Crystal & Case & Theory & Remark & Result \\
\hline
Si(100)-(2×1), with one H on each dimer atom & etch step I(g) → I (on its neighbour Si), with the surface's Si-Si (the named bond) parted, and Si-H formed (the first reaction of I• near the Si-Si dimer bond of (*Si)2(*SiH)SiI), 1.18 nm² cell & HSE06-D3(BJ)//r2SCAN+rVV10 with a ωB97M-V cluster correction & r2SCAN+rVV10 missed its lab check on barriers; a barrierless path may exist; another bond may react more easily; semilocal DFT tends to lower or remove radicals' barriers; the etchant has already bound at the start; the saddle may be that of another motion & activation barrier (from the start of the path) 0.08 eV; overall barrier (largest rise from any state to a later one) 0.08 eV \\
clean α-quartz SiO2(0001) with its dangling bonds closed by Si-O-Si linkages & reaction H2 → H* + H* (dissociative adsorption), A_cell = 1.44 nm² & r2SCAN+rVV10 & this method missed its lab check on barriers; another bond may react more easily; may be largely strain & activation barrier (from the adsorbed state) 3.27 eV; transition-state energy (relative to the separated reactants) 3.23 eV; reverse barrier 0.74 eV \\
Ge(110), with one H on each top Ge atom & etch step (*Ge)(*GeH)2GeI + I(g) → (*GeH)2GeI2 + *Ge• (I• breaking the Ge-Ge back bond), 1.36 nm² cell & RPBE//r2SCAN+rVV10 & r2SCAN+rVV10 missed its lab check on barriers; semilocal DFT tends to lower or remove radicals' barriers & activation barrier (from the adsorbed state) 0.47 eV; reverse barrier 0.45 eV \\
a-Si3N4 surface model with 4.3 NH2 sites and 4.3 NH sites per nm² & etch step (*N)SiF3 + HF(g) → *NH + SiF4(g) (HF breaking the last Si-N back bond, with a neighbouring group of the surface as the proton's relay; once the site has reacted with 2 HF), Si site, reactant r(Si-F) = 1.57, 1.58, 1.59 Å and r(Si-N) = 1.68 Å, rupture of the 1.68 Å bond, A_cell = 1.16 nm² & RPBE//r2SCAN+rVV10 & r2SCAN+rVV10 missed its lab check on barriers; a higher saddle may lie on the way; its edge-sharing tetrahedra may be unusually reactive; one patch of a glass that a learned potential made; one site of one small amorphous model; the reference surface relaxed to a lower form; the surface is metastable, as it has a lower form & activation barrier (from the adsorbed state) 0.62 eV; transition-state energy (relative to the separated reactants) 0.17 eV; reverse barrier (from the adsorbed products) 1.26 eV; overall barrier (largest rise from any state to a later one, desorption included) 0.62 eV \\